(11-20) Be2YNbSi2 surface (P-3m1), slab thickness = 7.5 Å | r²SCAN | surface formation energy 1.71 J/m²
(11-20) TaNb3N4 surface (P-6m2), slab thickness = 6.0 Å | GGA-PBE | surface formation energy 2.47 J/m²
(110) cubic NbC surface, slab thickness = 7.9 Å | GGA-PBEsol | surface formation energy 3.45 J/m² [experiment: NbC (Fm-3m): mean surface energy = 2.35 J/m²]
(11-20) MgZnO2 surface (P-6m2), slab thickness = 7.0 Å | MACE-MPA-0 (machine-learned potential) | surface formation energy 1.03 J/m²
(110) RhNiAl2 surface (P4/mmm), slab thickness = 6.2 Å | SevenNet-l3i5 (machine-learned potential) | surface formation energy 1.59 J/m²
(10-10) LaY surface (P6_3/mmc), slab thickness = 12.7 Å | r²SCAN (remark: doubtful: it includes the strain energy of another functional's geometry) | surface formation energy 0.93 J/m²
(0001) hcp Mn surface (P6_3/mmc), slab thickness = 12.0 Å | PET-OMAD-S (machine-learned potential) | surface formation energy 3.11 J/m²
(010) ZnSnAsP surface (Cc), slab thickness = 8.1 Å | PET-MAD-S 1.6+D3(BJ) (machine-learned potential) | surface formation energy 0.88 J/m²
Sc3AlN4 (R-3m), (11-20) surface, 4.7 Å film | rev-vdW-DF2 (remark: doubtful: it includes the strain energy of another functional's geometry) | surface formation energy 3.20 J/m²
(100) SrNi2Ge2 surface (I4/mmm), slab thickness = 6.3 Å | PET-OMat-S (machine-learned potential) | surface formation energy 0.93 J/m²
(110) SnSiO4 surface (C222_1), slab thickness = 10.2 Å | MACE-MPA-0 (machine-learned potential) | surface formation energy 0.45 J/m²
(11-20) IrPtAu2 surface (P-6m2), slab thickness = 8.3 Å | r²SCAN | surface formation energy 1.45 J/m²